DFT results

Calculations on Y3PdIn2Al3 (P31m) with PBEsol yield a density of states within about 0.4 eV of the Fermi energy of 0.336 states/eV per atom.
Calculations on a neutral Ni vacancy defect (VNi) in Y2PtNiC (P4/mmm) (30-atom cell) with LDA yield a density of states within about 0.4 eV of the Fermi energy of 0.548 states/eV per atom.